First-principles data

* amorphous SiO2 surface with 4.1 OH groups per nm², band of the O-H stretch of hydrogen-bonded OH bonded to Si (one mode per cell) at the reacting site after the step O-H* + O-HfBr3* → (O)2HfBr2* + HBr (earlier: HfBr4 binds at O-H and loses Br as HBr), 1.5 nm² surface cell: PBEsol (remark: not checked against measurements; one small patch, and a learned potential made the glass; the product may have lower forms; rough, from few k-points) infrared intensity (per cell, summed over both in-plane directions) 1900 km/mol